Simulation summary

At the r2SCAN level, hexagonal Ga₂Y₄BaTe₄ (P6₃/mmc, hexagonal) shows an energy width of the hyperbolic regime of 0.00 eV, a chroma C* of 4, a CIE 1976 lightness (L*) of 61, a colour coordinate a* of 2, a yellowness (b*) of 4 and a plasma energy (minimum over polarisation directions) of 1.89 eV.
At the r2SCAN+rVV10 level, tetragonal Bi₄Sn₄MgY₄Li₃ (P-4m2, tetragonal) shows an energy width of the hyperbolic regime of 0.00 eV, a chroma C* of 11, a CIE 1976 lightness (L*) of 69, a colour coordinate a* of 9, a yellowness (b*) of -6 and a plasma energy (minimum over polarisation directions) of 1.54 eV.
According to r2SCAN, Y10AuP5S4 (P4/mmm) has an energy width of the hyperbolic regime of 0.00 eV, a chroma C* of 9, a CIE 1976 lightness (L*) of 54, a colour coordinate a* of -2, a yellowness (b*) of -8 and a plasma energy (minimum over polarisation directions) of 2.25 eV.
At the r2SCAN level, monoclinic Hf₈C₄N₃ (C2/m, monoclinic) shows an energy width of the hyperbolic regime of 0.00 eV, a chroma C* of 11, a CIE 1976 lightness (L*) of 74, a colour coordinate a* of -2, a yellowness (b*) of 10 and a plasma energy (minimum over polarisation directions) of 3.60 eV.
At the r2SCAN level, Sc4CO3 (R-3m) shows an energy width of the hyperbolic regime of 0.10 eV, a chroma C* of 32, a CIE 1976 lightness (L*) of 66, a colour coordinate a* of 13, a yellowness (b*) of 30 and a plasma energy (minimum over polarisation directions) of 3.60 eV.
At the r2SCAN level, tetragonal Au₃Mg₂LaCaTe₂ (P4/nmm, tetragonal) shows an energy width of the hyperbolic regime of 0.48 eV, a chroma C* of 17, a CIE 1976 lightness (L*) of 79, a colour coordinate a* of -3, a yellowness (b*) of 17 and a plasma energy (minimum over polarisation directions) of 0.16 eV.
At the r2SCAN level, rhombohedral TaSe₂ (R-3m, rhombohedral) shows an energy width of the hyperbolic regime of 0.67 eV, a chroma C* of 26, a CIE 1976 lightness (L*) of 64, a colour coordinate a* of 12, a yellowness (b*) of 23 and a plasma energy (minimum over polarisation directions) of 2.14 eV.
According to r2SCAN, orthorhombic Na₅Sb (Pmmn, orthorhombic) has an energy width of the hyperbolic regime of 0.00 eV, a chroma C* of 3, a CIE 1976 lightness (L*) of 68, a colour coordinate a* of 0.00, a yellowness (b*) of 3 and a plasma energy (minimum over polarisation directions) of 1.16 eV.